Calculated properties

| Formula | Theory | d_min(W-W) [Å] |
|---|---|---|
| Σ59 (7-13)[11-2] symmetric tilt grain boundary in bcc W | DFT-r2SCAN | 2.45 |